* solid Ta(acac)(OEt)4, crystalline molecular solid, P21/c symmetry, primitive-cell Z = 4: rev-vdW-DF2 average length of the Ta–O bonds 1.993 Å, intermolecular d_min(O···H) 2.46 Å, closest intermolecular C···C contact 3.41 Å, closest intermolecular H···H contact 2.32 Å, intermolecular d_min(Ta···C) 4.32 Å